Calculated properties

TiTa<sub>3</sub>N<sub>6</sub> (titanium tantalum nitride) [P6<sub>3</sub>/mcm] / r2SCAN / average volume per atom: 11.8 Å³/atom
V<sub>4</sub>BS<sub>8</sub>(311) surface [F-43m] / r2SCAN / surface energy: 0.50 J/m^2
CuZnNiO<sub>3</sub> (copper zinc nickel oxide) [Cm] / r²SCAN+U / enthalpy of formation: -1.19 eV/atom
Ba<sub>4</sub>CuO<sub>4</sub> (barium copper oxide) [R-3m] / r2SCAN / enthalpy of formation: -2.23 eV/atom
SrRh2Se4 [R-3m] / r2SCAN / enthalpy of formation: -0.84 eV/atom
MgHg<sub>2</sub>As<sub>2</sub> (magnesium mercury arsenide) [P4<sub>2</sub>/nmc] / r²SCAN+rVV10 / magnetization M: 0.00 μB per atom
TiV<sub>2</sub>Co<sub>9</sub> intermetallic [P-3m1], (10-10) surface plane / r2SCAN / work function φ: 4.37 eV
Fr<sub>3</sub>RaPt<sub>2</sub>PbSb<sub>3</sub>(001) surface [Pm] / r²SCAN+rVV10 (remark: may be polar) / surface energy: 0.32 J/m^2
V2MoS6 [P63/mmc] / r²SCAN+rVV10 / average volume per atom: 17.7 Å³/atom
Ir<sub>4</sub>GaAl<sub>2</sub> intermetallic [I4/mmm] / r2SCAN / compression modulus: 259 GPa
Mo<sub>2</sub>Si<sub>2</sub>O<sub>7</sub> [C2/m], double counting: following, bands: r2scan, kelvin: 600 / r²SCAN+DMFT at 600 K, paramagnetic / paramagnetic bandgap E<sub>g</sub> calculated with DMFT: 2.4 eV / maximum persistent local magnetic moment along one axis in the paramagnetic state (DMFT): 2.84 Bohr magnetons / largest unscreened (instantaneous) local moment along one axis within DMFT: 2.98 Bohr magnetons
Ca₃Li₅RbB₂₁F₆ [#123] / r²SCAN+rVV10 / enthalpy of formation: -1.30 eV/atom